Relaxed structures from a DFT study of the gas-phase protolysis In(CH3)3 + H2O2 → In(CH3)2(OOH) + CH4

They can include metastable forms and fragments. Learned potentials proposed many of the starting structures.

A free molecule (2 C, 7 H, 1 In and 2 O atoms, singlet), relaxed in ωB97X-D3(BJ):
12
pbc="F F F"
In -0.118 -0.037 -0.201
C -0.21 -1.343 1.466
H 0.805 -1.705 1.688
H -0.556 -0.772 2.341
H -0.875 -2.202 1.301
C -0.833 0.164 -2.194
H -0.48 -0.669 -2.82
H -0.466 1.11 -2.618
H -1.933 0.164 -2.217
O 1.028 1.604 0.166
O 1.505 1.476 1.528
H 2.132 2.21 1.56

The reactants' complex (3 C, 11 H, 1 In and 2 O atoms, singlet), relaxed in ωB97X-D3(BJ):
17
pbc="F F F"
In 0.124 -0.527 0.037
C -1.544 -1.81 0.464
H -2.374 -1.223 0.889
H -1.909 -2.325 -0.438
H -1.266 -2.576 1.205
C 0.907 0.721 1.645
H 1.618 0.1 2.216
H 0.148 1.055 2.373
H 1.483 1.595 1.296
C 1.335 -0.706 -1.74
H 2.024 -1.562 -1.651
H 0.717 -0.88 -2.635
H 1.951 0.193 -1.907
O -1.112 2.506 0.046
H -0.491 2.176 0.725
O -1.073 1.443 -0.904
H -0.537 1.821 -1.621
